Compound & Space group & Case & Theory & V/N [Å3/atom] \\
\hline
As1 O1 Se1 & I4/mmm & - & DFT-r2SCAN & 16.6 \\
Pt1 Si1 Ta1 & Pnma & - & r2SCAN+rVV10 & 15.0 \\
Mn1 Ni5 & P$\bar{6}$2m & -1.5% (0001) biaxial strain & MACE-MPA-0 (machine-learned potential) & 11.0 \\
Au1 In2 Ni2 & P3m1 & under an applied pressure of 8 GPa & DFT-PBEsol & 15.7 \\